Calculated properties

| Compound | Symmetry | System | lab value | Method | Surface energy [J/m²] |
|---|---|---|---|---|---|
| theta-Al₂Cu | - | (101) surface, 3.7-Å-thick slab | - | EAM (force field) | 1.30 |
| CoNiIn₂ | P4/mmm | (110) surface, 8.6-Å-thick slab | - | MACE-MPA-0 (machine-learned potential) | 0.97 |
| In2Ga3As5 | R3m | (11-20) surface, 6.3 Å film | - | DFT-PBE | 0.50 |
| rutile (TiO₂) | - | (100) surface, 6.9-Å-thick slab | TiO2 (rutile, P42/mnm): mean surface energy = 2.2 J/m² (calorimetry) | DFT-PBEsol | 0.93 |